Calculated properties

Formula; Space group; Theory; Heat of formation [eV per atom]; experiment
1T-titanium disulfide; P-3m1, no. 164; r2SCAN+rVV10; -1.51; formation enthalpy -400.8 kJ/mol (298.15 K)
Sr9Bi2Te6; P21/c, no. 14; r2SCAN+rVV10; -1.74; -
Cd2Be3Se5; C2, no. 5; r2SCAN+rVV10; -0.82; -
Pa2O4F; R-3m, no. 166; DFT (r2SCAN); -3.92; -